Calculated properties

DD-PBE0 on HSE06 geometries gives the (V$_{O}$–Ti$_{Mg}$) defect complex in rock-salt MgO (charge 0, spin 1, about C4v symmetry, nucleus: Mg with 5 O at 2.09 to 2.12 Å, 2.9 Å from the atom with the most spin, mean of 4 alike) (remark: the isotropic part lacks core polarization) a ²⁵Mg isotropic hyperfine coupling constant of -1.23 MHz and an axial component b of the ²⁵Mg hyperfine tensor (A$_∥$ = A$_{iso}$ + 2b) of -0.44 MHz.